Ga4GeSb2Se (#82)
functional: HSE06
computed Eg: 0.8 eV

Ca3CoIrO6 (#167)
functional: HSE06
computed Eg: 1.6 eV